compound & case & method & remark & result \\
\hline
dissociation of adsorbed CH$_{3}$N(CH)CH$_{3}$ into adsorbed CH$_{3}$N(C)CH$_{3}$ and H on Ru(0001) & - & harmonic transition-state theory on r²SCAN+rVV10//rev-vdW-DF2 & the same calculation in rev-vdW-DF2 missed its lab check on barriers & log10(k$_{f}$/s⁻¹) at 200 °C 13.0; log10(k$_{f}$/s⁻¹) at 300 °C 13.1; log10(k$_{f}$/s⁻¹) at 400 °C 13.1; log₁₀(k_−1/s⁻¹), reverse step, per site with θ = 1 for each reacting adsorbate, T = 300 °C 5.0 \\
SiHCl$_{3}$* dissociation into SiCl$_{3}$* and H* on the Si-terminated C49-TiSi$_{2}$(021) surface (a < c < b) & - & harmonic transition-state theory on RPBE//rev-vdW-DF2 & the reactant is unbound in this method, so this means little & log10(k$_{f}$/s⁻¹) at 200 °C 6.9; log10(k$_{f}$/s⁻¹) at 300 °C 7.8; log10(k$_{f}$/s⁻¹) at 400 °C 8.4 \\
dissociation of adsorbed CH$_{3}$CH(CH$_{3}$)OH into adsorbed CH$_{3}$CH(CH$_{3}$)O and H on Rh(111) & - & harmonic transition-state theory on rev-vdW-DF2 & this method missed its lab check on barriers & log10(k$_{f}$/s⁻¹) at 200 °C 6.6; log10(k$_{f}$/s⁻¹) at 300 °C 7.7; log10(k$_{f}$/s⁻¹) at 400 °C 8.5; log₁₀(k_−1/s⁻¹), reverse step, per site with θ = 1 for each reacting adsorbate, T = 300 °C 4.7; log10 of the reaction probability per gas-surface collision at 300 °C -2.0 \\
Br loss from adsorbed MoO$_{2}$(NH$_{2}$)Br$_{2}$ to give MoO$_{2}$(NH$_{2}$)Br* and Br* on β-Mo$_{2}$N(001) with Mo/N termination & - & harmonic transition-state theory on RPBE//rev-vdW-DF2 & - & log10(k$_{f}$/s⁻¹) at 200 °C 11.9; log10(k$_{f}$/s⁻¹) at 300 °C 12.0; log10(k$_{f}$/s⁻¹) at 400 °C 12.1; log₁₀(k_−1/s⁻¹), reverse step, per site with θ = 1 for each reacting adsorbate, T = 300 °C 3.0 \\
the reaction cyclo[C(CHCH2)CHCHCHCH]* → cyclo[C(CCH2)CHCHCHCH]* + H* on Ni-terminated δ-Ni2Si(100) (axes b < a < c) & - & harmonic transition-state theory on r²SCAN+rVV10//rev-vdW-DF2 & the same calculation in rev-vdW-DF2 missed its lab check on barriers & log10(k$_{f}$/s⁻¹) at 200 °C 2.6; log10(k$_{f}$/s⁻¹) at 300 °C 4.4; log10(k$_{f}$/s⁻¹) at 400 °C 5.7; log₁₀(k_−1/s⁻¹), reverse step, per site with θ = 1 for each reacting adsorbate, T = 300 °C 11.0 \\
the reaction SiHF3* → SiF3* + H* on Si-terminated hexagonal MoSi2(10-11) & - & harmonic transition-state theory on r²SCAN+rVV10//rev-vdW-DF2 & the same calculation in rev-vdW-DF2 missed its lab check on barriers; the saddle is mainly another motion than the bond's breaking & log10(k$_{f}$/s⁻¹) at 200 °C 7.4; log10(k$_{f}$/s⁻¹) at 300 °C 8.1; log10(k$_{f}$/s⁻¹) at 400 °C 8.6; log₁₀(k_−1/s⁻¹), reverse step, per site with θ = 1 for each reacting adsorbate, T = 300 °C 1.3; log10 of the reaction probability per gas-surface collision at 300 °C -5.0 \\
the reaction SiH3F* → SiH2F* + H* on W(110) & - & harmonic transition-state theory on RPBE//rev-vdW-DF2 & it probably has a faster way to split & log10(k$_{f}$/s⁻¹) at 200 °C 12.7; log10(k$_{f}$/s⁻¹) at 300 °C 12.7; log10(k$_{f}$/s⁻¹) at 400 °C 12.8; log₁₀(k_−1/s⁻¹), reverse step, per site with θ = 1 for each reacting adsorbate, T = 300 °C 9.6; log10 of the reaction probability per gas-surface collision at 300 °C 0.0 \\
surface reaction H$_{2}$O(a) → OH(a) + H(a) on the Si termination of CoSi$_{2}$(111) in the presence of 16.1 preadsorbed Si atoms per nm² & cell cross-section 1.12 nm^2 & harmonic transition-state theory on optB88-vdW//rev-vdW-DF2 & the same calculation in rev-vdW-DF2 missed its lab check on clean surfaces' barriers & log10(k$_{f}$/s⁻¹) at 200 °C 8.6; log10(k$_{f}$/s⁻¹) at 300 °C 8.9; log10(k$_{f}$/s⁻¹) at 400 °C 9.1; log₁₀(k_−1/s⁻¹), reverse step, per site with θ = 1 for each reacting adsorbate, T = 300 °C -1.7; log10 of the reaction probability per gas-surface collision at 300 °C -3.4 \\
reaction Ir(CH2CHCHCH2)(Cp)* + O* → Ir(Cp)* + CH2CHCH(CH2)O* on Ir(111) & - & harmonic transition-state theory on RPBE//rev-vdW-DF2 & the path may rise further; only an estimate, as no saddle converged & 200 °C forward rate constant per site at unit coverages, log10(k/s⁻¹) 3.3; 300 °C forward rate constant per site at unit coverages, log10(k/s⁻¹) 5.0; 400 °C forward rate constant per site at unit coverages, log10(k/s⁻¹) 6.2; log₁₀(k_−1/s⁻¹), reverse step, per site with θ = 1 for each reacting adsorbate, T = 300 °C -12.7 \\
splitting of chemisorbed CH$_{3}$CHCH$_{2}$ into adsorbed CH$_{2}$CHCH$_{2}$ and a hydrogen adatom on Si-terminated NiSi$_{2}$(111) & - & harmonic transition-state theory on RPBE//rev-vdW-DF2 & - & log10(k$_{f}$/s⁻¹) at 200 °C 5.9; log10(k$_{f}$/s⁻¹) at 300 °C 7.3; log10(k$_{f}$/s⁻¹) at 400 °C 8.2; log₁₀(k_−1/s⁻¹), reverse step, per site with θ = 1 for each reacting adsorbate, T = 300 °C 9.3; log10 of the reaction probability per gas-surface collision at 300 °C -8.3 \\
dissociation of adsorbed BHOC(CH$_{3}$)(CHC(CH$_{3}$)(O)) into adsorbed BOC(CH$_{3}$)(CHC(CH$_{3}$)(O)) and an adsorbed H atom on the (111) surface of Cu & - & harmonic transition-state theory on r²SCAN+rVV10//rev-vdW-DF2 & the same calculation in rev-vdW-DF2 missed its lab check on barriers & log10(k$_{f}$/s⁻¹) at 200 °C 10.2; log10(k$_{f}$/s⁻¹) at 300 °C 10.7; log10(k$_{f}$/s⁻¹) at 400 °C 11.2; log₁₀(k_−1/s⁻¹), reverse step, per site with θ = 1 for each reacting adsorbate, T = 300 °C 10.1 \\
the reaction CH3CCCCH3* + O* → CH3CCCCH2* + OH* on Mo(110) & - & harmonic transition-state theory on rev-vdW-DF2 & this method missed its lab check on barriers & 200 °C forward rate constant per site at unit coverages, log10(k/s⁻¹) -1.6; 300 °C forward rate constant per site at unit coverages, log10(k/s⁻¹) 0.9; 400 °C forward rate constant per site at unit coverages, log10(k/s⁻¹) 2.6; log₁₀(k_−1/s⁻¹), reverse step, per site with θ = 1 for each reacting adsorbate, T = 300 °C 9.6 \\